DFT results

[HSE06 ΔSCF on r2SCAN+rVV10 geometries] α-cristobalite SiO₂ (101) with silanol number αOH = 4.9 nm⁻² (single silanols), Hf atom (in C7H14HfN3; bonded to 3 N and 5 C, and to O of the surface) of the adsorbed product of the step O-Hf(C5H5)(NMe2)2* + N2H4 → O-Hf(C5H5)(NMe2)(NHNH2)* + HNMe2 (earlier: HfCp(NMe2)3 binds at O-H and loses NMe2 as HNMe2), adsorption density 0.61 nm⁻² (remark: its lab check passed, but had no case like this; its calibration, in a metal, may not carry over; the product may have lower forms; less sure for a transition metal in a compound): core-level Hf 4f7/2 binding energy (from the vacuum level of the adsorbate-free surface, calibrated to one measured line) = 21.61 eV
[r2SCAN+rVV10] OH-terminated amorphous HfO₂ (6.7 OH nm⁻²), C atom (in a molecule with no bond to the surface; bonded to 3 C and Ru; one of 2 alike) of intact adsorbed Ru(EtCp)2, adsorption density 0.84 nm⁻² (remark: one small patch, and a learned potential made the glass): shortest bond length C-C = 1.43 Å, longest bond length C-C = 1.49 Å, bond length C-Ru = 2.20 Å, height above the adsorbate-free surface's top heavy atom = 0.5 Å
[harmonic transition-state theory on rev-vdW-DF2] the reaction Ir(cod)(Cp)* → Ir(cyclo[CCH2CH2CHCHCH2CH2CH])(Cp)* + H* on Ir(111) precovered with 5.6 NH per nm², 1.61 nm² cell, cod: 1,5-cyclooctadiene (remark: this method missed its lab check on clean surfaces' barriers; the layer has a lower arrangement that the search missed; the layer rearranges into a higher form than its reference, and a lower one may exist; the search may have missed a lower arrangement of the layer; may be too fast, as any rise to the separated fragments isn't counted): log10 of the forward rate constant in s⁻¹ (200 °C) = 0.1, log10 of the forward rate constant in s⁻¹ (300 °C) = 2.3, log10 of the forward rate constant in s⁻¹ (400 °C) = 3.9, log10 of the reaction probability per collision from the gas (300 °C, if the layer doesn't block it) = -7.0